Calculated properties

r²SCAN predicts that bcc Cs has a cohesive energy of 0.68 eV per atom. Experiment gives Cs (Im-3m) a cohesive energy of 78 kJ/mol, or 0.808 eV per atom (0 K). r²SCAN+rVV10 predicts that Ba3MgTa2O9 (space group P-3m1) has a cohesive energy of 6.77 eV per atom.